Q: What does RPBE//rev-vdW-DF2 give for the reaction TiCpCl3* → TiCpCl2* + Cl* on Al-terminated γ-TiAl(110) precovered with 5.8 C2H5 per nm² (1.37 nm² cell) (remark: the surface itself rearranges; the layer rearranges into a higher form than its reference, and a lower one may exist; may include a further rebuilding of the surface; a lower path, on which other bonds change too, may exist; it binds differently on the clean surface; the clean surface's value is doubtful)?
A: The energy of the transition state less that on the clean surface, both relative to the gas is 2.29 eV.

Q: What does PBEsol on r2SCAN+rVV10 geometries give for a ferroelectric Pca2_1 HfO2(111) film sandwiched between Ru(0001) electrodes under short-circuit conditions (6 cation planes thick, hcp Ru strained to fit the film, abrupt single-domain model, polarization counted from cubic fluorite, with 1 O added for each outermost cation at its top interface, polarized toward the top interface) (remark: the same calculation in HSE06 missed its lab check)?
A: The electron barrier (interface that the polarization points away from) is 1.88 eV, the electron barrier (interface that the polarization points toward) is 2.65 eV, the hole barrier (interface that the polarization points away from) is 2.50 eV and the hole barrier (interface that the polarization points toward) is 1.74 eV.